Computed values

At the harmonic transition-state theory on optB88-vdW//rev-vdW-DF2 level, the reaction IrCp(CO)2* → Ir(cyclo[CCHCHCHCH])(CO)2* + H* on Si-terminated IrSi(011) (axes b < a < c) (remark: the same calculation in rev-vdW-DF2 missed its lab check on barriers) shows a log10(k<sub>1</sub>/s⁻¹), forward step, T = 200 °C of 6.4, a log10(k<sub>1</sub>/s⁻¹), forward step, T = 300 °C of 7.7, a log10(k<sub>1</sub>/s⁻¹), forward step, T = 400 °C of 8.7, a base-10 logarithm of the per-site reverse rate constant in s⁻¹ at 300 °C and unit coverages of 2.9 and a common logarithm of the reaction probability per molecule striking the surface from the gas at 300 °C of 0.0.